Compound, System, Functional, Remark, Workfunction [eV]
GeSc2Se2Te2, ultrathin sheet, rVV10, doubtful, 5.89
Ge2TeS2Se, ultrathin sheet, MS2, doubtful, 5.34
ReSSe, ultrathin sheet, PBE, -, 4.29
NbMoTe4, "sheet, +2% biaxial strain in its plane", PBEsol, -, 5.13
I, sheet, MS2, -, 5.24
VS2, ultrathin sheet, PBE, -, 5.90
PbZrPBr, "ultrathin sheet, +1.6% biaxial strain in its plane", PBEsol, -, 4.25
MoSe2, ultrathin sheet, PBE, -, 4.52